Simulation summary

crystal	space group	theory	remark	enthalpy of formation [eV per atom]
ZnSnPb2Te4	P4/mmm, #123	HSE06 hybrid DFT	doubtful: it includes the strain energy of another functional's geometry	-0.3
Ti2BiScBa2O9	Cmmm, #65	HSE06 hybrid DFT	-	-2.9
Rh3Zn2Sb	P-3m1	HSE06 hybrid DFT	doubtful: it includes the strain energy of another functional's geometry	-0.7
MoTi3C3N	R3m, #160	PET-MAD-S 1.6 (machine-learned potential)	-	-1.1
NiPdSi2	P4mm, #99	DFT-LDA	doubtful: it includes the strain energy of another functional's geometry	-0.5
Ag4Pt5	I4/mmm, #139	OFR2	doubtful: it includes the strain energy of another functional's geometry	0.0
SeS2	R-3m, #166	rev-vdW-DF2	-	0.1
GaMn5	Cmmm, #65	DFT (PBEsol)	-	-0.1